Task: estimate the rev-vdW-DF2 result for an ordered monolayer of the phosphonic acid C8H19O3P (R-PO(OH)2 → RPO3* + H2, R = octyl) on clean Rh(111) (areal density 4.02 nm⁻², 1-molecule supercell).
Answer: number of gauche bonds in the tails 0 per cell, mean number of bonds to the surface 3 per molecule and mean bond length from the molecule's O to the surface's Rh 2.04 Å